Simulation summary

1. solid In(py)Br3, molecular crystal of Pbca symmetry, primitive cell containing 8 formula units: rev-vdW-DF2 (remark: the crystal's structure is less sure, from a coarse mesh) ⟨In–Br⟩ 2.520 Å, ⟨In–N⟩ 2.233 Å, closest intermolecular Br···H contact 2.80 Å, closest intermolecular Br···C contact 3.45 Å, closest intermolecular Br···N contact 3.48 Å, closest intermolecular In···Br contact 3.83 Å